Computed values

Task: estimate the HSE06 hybrid DFT result for a Si antisite on the Hf site next to a Ti-on-Hf substitution in tetragonal HfSiO₄ [I4₁/amd, #141] (lowest-energy structure taken separately for each charge) (remark: not checked against measurements).
Answer: formation energy change ΔE_form of the defect in charge state 0 for a +1.5% hydrostatic change in cell volume 286 meV, formation enthalpy change of the defect in charge state 0 with +2% equibiaxial strain in the (001) plane 689 meV, ΔE_form (-1% strain, uniaxial stress ∥ [100], q = 0, most stable orientation) -270 meV and ΔE_form (+1% strain, uniaxial stress ∥ [100], q = 0, most stable orientation) 142 meV